First-principles data

1. ordered Sc₀.₅In₀.₅N(010) surface (space group C2/m), d_slab = 4.9 Å: SevenNet-l3i5 (machine-learned potential) E_surf 1.91 J/m^2
2. Al2O3 (space group Pbcn): PBEsol a-axis length 7.050 Å, lattice parameter b 4.830 Å, c 4.966 Å, calculated density 4.005 g cm⁻³, mean nearest-neighbour (NN) spacing 1.871 Å, minimum distance between any two atoms 1.863 Å; vs lab value: Al2O3 (hexagonal-rhombohedral, R-3c): density 3.99 g/cm³ (ceramic)
3. TaMoS₄ (space group P6̄m2), antimony substituting for tantalum (Sb_Ta), doped with 25% antimony: PBE+D3(BJ) a-axis length 3.270 Å, c 12.02 Å, mean distance between the dopant and its 6 nearest neighbours 2.599 Å, change in cell volume per atom 2.693 %
4. ZrO2 (space group Ccce), Y substituting for Zr, under +2% of biaxial strain in the (110) plane, 1 in 8: PBEsol energy of substitution 2.08 eV